LAK gives the (11-20) surface of Al2AsSb (R3m) (10.6 Å film) (remark: doubtful: it includes the strain energy of another functional's geometry) a surface energy of 0.69 J/m2.

GGA-PBE predicts that WMo4C5 (010) (Amm2) (21.7-Å-thick slab) (remark: doubtful: it includes the strain energy of another functional's geometry) has a surface energy of 3.45 J/m2.

GGA-PBEsol predicts that hcp aluminum (10-10) (P63/mmc) (19.7-Å-thick slab) has a surface energy of 0.95 J/m2. Experimentally, Al (fcc, Fm-3m) has a mean surface energy of 1.1 J/m².

PBE+D3 predicts that BaSnS2 (010) (P21/c) (12.0-Å-thick slab) has a surface energy of 0.37 J/m2.

r²SCAN predicts that titanium orthosilicate (001) (P21) (4.8-Å-thick slab) (remark: doubtful: it includes the strain energy of another functional's geometry) has a surface energy of 1.34 J/m2.

MACE-MPA-0 (machine-learned potential) predicts that the (110) surface of rock-salt HfN (Fm-3m) (9.6 Å film) has a surface energy of 2.38 J/m2.

r2SCAN+D3(BJ)-ATM predicts that Al6As5P (10-10) (P31m) (6.0-Å-thick slab) has a surface energy of 0.96 J/m2.

optB88-vdW gives alpha-tin monosulfide (010) (Pnma) (8.0-Å-thick slab) a surface energy of 0.55 J/m2.

MACE-MPA-0 (machine-learned potential) predicts that the (100) surface of LaRhSi3 (I4mm) (4.2 Å film) has a surface energy of 1.09 J/m2.

GGA-PBE gives the (110) surface of fluorite-type LuH2 (Fm-3m) (7.0 Å film) (remark: doubtful: it includes the strain energy of another functional's geometry) a surface energy of 1.24 J/m2.

PET-MAD-S 1.6 (machine-learned potential) gives the (001) surface of Sc2Pt (Pnma) (8.3 Å film) a surface energy of 1.42 J/m2.

GGA-PBE predicts that TiTaC2 (11-20) (R-3m) (4.6-Å-thick slab) (remark: doubtful: it includes the strain energy of another functional's geometry) has a surface energy of 3.78 J/m2.

GGA-PBEsol predicts that Cd2MgSe3 (100) (I-4m2) (10.7-Å-thick slab) has a surface energy of 0.40 J/m2.

MACE-MPA-0 (machine-learned potential) gives the (110) surface of β-Mg2P2O7 (C2/m) (5.0 Å film) a surface energy of 0.60 J/m2.

optB86b-vdW predicts that Cd3S2Se (010) (Imm2) (6.3-Å-thick slab) (remark: doubtful: it includes the strain energy of another functional's geometry) has a surface energy of 0.55 J/m2.

GGA-PBE gives yttrium nickel borocarbide (100) (I4/mmm) (5.3-Å-thick slab) a surface energy of 2.14 J/m2.

PBE+D3(BJ) gives alpha-bismuth (11-20) (13.7-Å-thick slab) (remark: doubtful: it includes the strain energy of another functional's geometry) a surface energy of 0.63 J/m2. Experimentally, Bi (phase not stated) has a mean surface energy of 0.55 J/m² (523 K).

PW91 predicts that ScIn2Cu3O6 (010) (C2/m) (14.8-Å-thick slab) (remark: doubtful: it includes the strain energy of another functional's geometry) has a surface energy of 0.94 J/m2.

GGA-PBEsol gives In3PAs2 (100) (Imm2) (6.4-Å-thick slab) a surface energy of 0.62 J/m2.

GGA-PBEsol gives PdNiGe2 (010) (P21/m) (5.3-Å-thick slab) a surface energy of 1.45 J/m2.

GGA-PBEsol gives TiNiSi2 (001) (Pmmn) (9.7-Å-thick slab) a surface energy of 1.38 J/m2.

optB88-vdW gives WMoSi4 (100) (C2/m) (3.9-Å-thick slab) (remark: doubtful: it includes the strain energy of another functional's geometry) a surface energy of 2.33 J/m2.

SevenNet-0 (machine-learned potential) gives nickel germanide (11-20) (R-3m) (5.6-Å-thick slab) a surface energy of 0.76 J/m2.

DFT-LDA predicts that HfTiTaN3 (11-20) (P3m1) (4.6-Å-thick slab) has a surface energy of 3.06 J/m2.

PW91 gives CaCd2As2 (11-20) (P-3m1) (6.7-Å-thick slab) (remark: doubtful: it includes the strain energy of another functional's geometry) a surface energy of 0.64 J/m2.

GGA-PBEsol predicts that silver(II,III) oxide (010) (P21/c) (9.2-Å-thick slab) has a surface energy of 1.07 J/m2.

LDA (VWN) gives TlIn (11-20) (R-3m) (5.2-Å-thick slab) (remark: doubtful: it includes the strain energy of another functional's geometry) a surface energy of 0.58 J/m2.

PET-OMAD-S (machine-learned potential) predicts that the (11-20) surface of wurtzite ZnS (P63mc) (3.8 Å film) has a surface energy of 0.40 J/m2.

GGA-PBEsol predicts that beta-tin nitride (0001) (8.6-Å-thick slab) has a surface energy of 1.72 J/m2.

PET-OMat-S (machine-learned potential) gives the (110) surface of NbP (I41md) (8.2 Å film) a surface energy of 2.15 J/m2.

GGA-PBEsol predicts that niobium carbide (110) (F-43m) (10.2-Å-thick slab) has a surface energy of 2.20 J/m2. Measurements on NbC (Fm-3m) find a mean surface energy of 2.35 J/m².

SevenNet-0 (machine-learned potential) predicts that bcc tantalum (001) (6.6-Å-thick slab) has a surface energy of 2.73 J/m2. Experiment gives Ta (bcc, Im-3m) a mean surface energy of 2.8 J/m².